[DFT (PBEsol)] In3Al4AsBi6 in R3m, uniaxially strained by +0.8% along [0001]: energy relative to the unstrained cell = 0.421 meV/atom, uniaxial stress, positive in tension = 0.524 GPa